First-principles data

When the aluminum recoil atom in aluminium trifluoride (α-AlF3 structure, bonded to 6 F, 176-atom cell at 0 K, kicked about 3° off [11-20], 38° from pointing at a bonded neighbour, on a line that passes 0.2 Å from the Al atom 4.8 Å ahead, one trajectory after a recoil of 61.6 eV) is calculated with r2SCAN molecular dynamics, the number of vacant Al sites left is 1, the number of vacant F sites left is 1, the number of atoms left out of place (interstitial, shifted or on another element's site) is 5, the number of atoms that took a like atom's site is 2 and the final distance of the struck atom from its site is 2.8 Å.